Simulation summary

orthorhombic AgSi (space group Immm, No. 71) by MS-PBEl => V/N 17 Å³/atom
orthorhombic HfAl₂N (space group Immm, No. 71) by DFT-PBEsol => K0 137 GPa
monoclinic Al₂RhRu₂Ti (space group P2/m, No. 10) by DFT-PBEsol => calculated band-gap energy 0.0 eV
tetragonal Ti₂ZrN₃ (space group P4/nmm, No. 129) by DFT-PBEsol => formation energy -1.9 eV atom⁻¹
trigonal Mo₂W₂Se₅Te₃ (space group P3m1, No. 156) by mTASK => electron effective mass 0.90 m_0
GeSi2 (space group P3m1), +1.2% uniaxial strain along [0001] by DFT (r2SCAN) => V/N 21 Å³/atom
CaAl2Ge2O8 (space group P-3), on the lattice of SrAl2Ge2O8 by SCAN => calculated min. direct gap 4.295 eV
rhombohedral Pb₂NaKBr₆ (space group R3, No. 146) by DFT (r2SCAN) => static relative permittivity 18